Simulation summary

compound	symmetry	system	functional	energy difference ΔE with respect to the unstrained lattice [meV per atom]	uniaxial stress (tension positive) [GPa]
ordered Mg0.5Zn0.5Cl2	#115	+2% [110] uniaxial strain	PET-MAD-S 1.6+D3(BJ) (machine-learned potential)	0.373	0.266